First-principles data

ruthenium (0001) surface, bare before adsorption, with 4.0 × 10¹⁴ N atoms/cm² adsorbed, A = 0.76 nm² per surface cell; r2SCAN+rVV10 (remark: from a provisional projection); mean N-Ru ICOHP (added N bonded to 3 Ru, in an hcp hollow) -5.02 eV; mean N-Ru bond order ICOBI (added N bonded to 3 Ru, in an hcp hollow) 0.74